Simulation summary

formula & space group & method & bulk modulus [GPa] \\
\hline
Zr2Ru9AlC3 & Pmmm & DFT (r2SCAN) & 274 \\
BaCaSi & P6$_3$mc, hexagonal & r2SCAN+rVV10 & 30 \\
ZrCoH$_3$ (zirconium cobalt hydride) & Cmcm, orthorhombic & DFT (r2SCAN) & 149 \\
Y$_3$Bi$_2$I$_2$ & R$\bar{3}$m, rhombohedral & r2SCAN+D4 & 26 \\
NiTi(PO4)2 & Pnnm & r2SCAN+U & 103 \\
CuMoO$_3$ & P$\bar{1}$, triclinic & r2SCAN+U & 113 \\
Ni$_4$SnGe & Pmn2$_1$, orthorhombic & DFT (r2SCAN) & 166 \\
BaSr$_2$TiO$_5$ & P4/ncc, tetragonal & r2SCAN+U & 74 \\
Lu7HfW11SbO48 & P1 & DFT (r2SCAN) & 32 \\
BaY$_2$Te$_4$ & Pnma, orthorhombic & r2SCAN+rVV10 & 44 \\
Ba2Nb7O8Cl2 & I4/mmm & DFT (r2SCAN) & 111 \\
PaGeTe & I4/mmm & DFT (r2SCAN) & 79 \\